Calculated properties

Calculations on In2Ga2AlPAs4 (Cm, No. 8) with LDA (remark: doubtful: it includes the strain energy of another functional's geometry) yield an E_mix (ref. Ga4AlPAs4 and In4AlPAs4, both Imm2) of 6.845 meV/atom.